Calculated properties

[HSE06 ΔSCF] SiO2 on Si(001), added F atom (bonded to 2 Si at 1.68 to 1.77 Å with an angle of 167°; 0.3 Å into the amorphous SiO2 from the interface) at a regular Si-Si bond with added F (charge +1; 0.2 Å into the amorphous SiO2 from the interface) in a stack (remark: atoms' shifts narrowly missed their lab check; one small model of the interface): core-level F 1s binding energy (from the valence band maximum of Si, calibrated to one measured line) = 688.65 eV
[PBEsol ΔSCF on r²SCAN+rVV10 geometries] Cl-terminated Si(111) (one Cl per top-layer Si atom), F atom (bonded to Si of the surface; F-surface Si 1.64 Å) of reacted F2 (split into 2 × F (on Si)), θ = 0.87 nm⁻² (remark: other products may be lower): core-level F 1s binding energy (from the vacuum level of the adsorbate-free surface, calibrated to one measured line) = 691.42 eV
[r²SCAN ΔSCF on r²SCAN+rVV10 geometries] a-Si3N4 terminated by F (4.3 nm⁻²) and NH (4.3 nm⁻²), F atom (bonded to Si of the surface) of reacted WF6 (split into F5W (on N) and F (on Si)), θ = 0.86 nm⁻² (remark: its lab check passed, but had no case like this; one small patch, and a learned potential made the glass; the surface is metastable, as it has a lower form; other products may be lower): core-level F 1s binding energy (from the vacuum level of the adsorbate-free surface, calibrated to one measured line) = 691.19 eV
[PBEsol ΔSCF on r²SCAN+rVV10 geometries] fluorinated ZnO(10-10) (wurtzite) with F at 11.9 per nm², F atom (bonded to Zn of the surface) of reacted ClF3 (split into ClF2 (on O and Zn) and F (on Zn)), θ = 0.75 nm⁻² (remark: its lab check passed, but had no case like this; the surface is metastable, as it has a lower form; other products may be lower): core-level F 1s binding energy (from the vacuum level of the adsorbate-free surface, calibrated to one measured line) = 690.15 eV
[PBEsol ΔSCF on r²SCAN+rVV10 geometries] α-Al2O3(1-102) after fluorination, carrying 8.2 terminal and 8.2 bridging F atoms per nm², surface F atom (bonded to Al, and to Hf of the adsorbate; 0.1 Å below the adsorbate-free surface's top heavy atom; F-Al 1.75 Å, F-adsorbate Hf 2.12 Å) beside reacted HfCl4 (split into Cl3Hf (on F) and Cl (on Al)), θ = 0.82 nm⁻² (remark: its lab check passed, but had no case like this; the surface is metastable, as it has a lower form; other products may be lower): core-level F 1s binding energy (from the vacuum level of the adsorbate-free surface, calibrated to one measured line) = 695.59 eV
[HSE06 ΔSCF on r²SCAN+rVV10 geometries] Ge(100)-(2×1) with the dangling bond of every dimer atom saturated by one H, F atom (bonded to Ge of the surface) of reacted NF3 (split into F2N (on Ge) and F (on Ge)), θ = 0.78 nm⁻² (remark: other products may be lower): core-level F 1s binding energy (from the vacuum level of the adsorbate-free surface, calibrated to one measured line) = 688.79 eV
[PBEsol ΔSCF on r²SCAN+rVV10 geometries] clean (-111) face of ZrO2 in the monoclinic phase, F atom (in F3S; bonded to S, and to Zr of the surface; F-S 1.86 Å, F-surface Zr 2.29 Å) of reacted SF4 (split into F3S (on O and Zr) and F (on Zr)), θ = 0.75 nm⁻² (remark: its lab check passed, but had no case like this; other products may be lower): core-level F 1s binding energy (from the vacuum level of the adsorbate-free surface, calibrated to one measured line) = 690.47 eV
[r²SCAN ΔSCF on r²SCAN+rVV10 geometries] hydroxylated bixbyite Y2O3(111) substrate with 3.1 × 10¹⁴ bridging OH groups/cm², F atom (in C2F3O2; bonded to C, and to Y of the surface) of the adsorbed product of the step OH* + CF3COOH → O2CCF3* + H2O, θ = 0.52 nm⁻² (remark: its lab check passed, but had no case like this; the product may have lower forms): core-level F 1s binding energy (from the vacuum level of the adsorbate-free surface, calibrated to one measured line) = 692.98 eV
[HSE06 ΔSCF on r²SCAN+rVV10 geometries] F-terminated amorphous HfO2 (6.7 F nm⁻²), F atom (bonded to Mo, and to Hf of the surface; one of 3 alike) of intact adsorbed MoF6, θ = 0.84 nm⁻² (remark: its lab check passed, but had no case like this; one small patch, and a learned potential made the glass; the surface is metastable, as it has a lower form; a bond of the surface opens): core-level F 1s binding energy (from the vacuum level of the adsorbate-free surface, calibrated to one measured line) = 690.65 eV
[PBEsol ΔSCF on HSE06 geometries] bilayer of a-SiO2 on top of a-InGaZnO4, added F atom (bonded to 1 Si at 1.61 Å; 0.4 Å into the amorphous InGaZnO4 from the interface) at an O vacancy with added H and F (charge +2; 0.3 Å into the amorphous InGaZnO4 from the interface) in a stack (remark: atoms' shifts narrowly missed their lab check; one small model of the interface; includes a wider rearrangement of the stack): core-level F 1s binding energy (from the valence band maximum of amorphous InGaZnO4, calibrated to one measured line) = 685.31 eV
[r²SCAN ΔSCF on r²SCAN+rVV10 geometries] (10-10)-oriented AlN whose outermost Al atoms each carry one OH and whose outermost N atoms each carry one H, F atom (in F5W; bonded to W; one of 5 alike) of the adsorbed product of the step O-H* + WF6 → O-WF5* + HF, θ = 1.08 nm⁻² (remark: its lab check passed, but had no case like this; the surface is metastable, as it has a lower form; the product may have lower forms): core-level F 1s binding energy (from the vacuum level of the adsorbate-free surface, calibrated to one measured line) = 690.93 eV
[PBEsol ΔSCF on r²SCAN+rVV10 geometries] clean anatase TiO2(101), F atom (in F3Si; bonded to Si; one of 2 alike) of reacted SiF4 (split into F3Si (on O and Ti) and F (on Ti)), θ = 0.86 nm⁻² (remark: its lab check passed, but had no case like this; other products may be lower): core-level F 1s binding energy (from the vacuum level of the adsorbate-free surface, calibrated to one measured line) = 692.43 eV
[PBEsol ΔSCF on r²SCAN+rVV10 geometries] clean GaAs(110) surface, F atom (bonded to Ga of the surface) of reacted F2 (split into F (on As) and F (on Ga)), θ = 0.74 nm⁻² (remark: its lab check passed, but had no case like this; other products may be lower): core-level F 1s binding energy (from the vacuum level of the adsorbate-free surface, calibrated to one measured line) = 688.19 eV
[HSE06 ΔSCF] Al2O3 film on the As-terminated In0.5Ga0.5As(001) substrate, added F atom (bonded to 1 Al at 1.70 Å; 0.9 Å into the amorphous Al2O3 from the interface) at an As dangling bond (backed by one As, one Ga and one In) with added F (charge -2; at the interface) in a stack (remark: atoms' shifts narrowly missed their lab check; one small model of the interface; the alloy is an ordered stand-in; the passivant doesn't stay bonded at the defect; the defect has rebonded away from its first site): core-level F 1s binding energy (from the valence band maximum of In0.5Ga0.5As, calibrated to one measured line) = 682.99 eV
[PBEsol ΔSCF on r²SCAN+rVV10 geometries] OH/H-terminated Si0.5Ge0.5(100) (OH on Si and H on Ge of each dimer, alternating sides along the row), F atom (bonded to Si of the surface; F-surface Si 1.61 Å; one of 2 alike) of reacted ClF3 (split into Cl (on Si) and 3 × F (on Si)), θ = 0.82 nm⁻² (remark: one random arrangement of the alloy; other products may be lower): core-level F 1s binding energy (from the vacuum level of the adsorbate-free surface, calibrated to one measured line) = 689.43 eV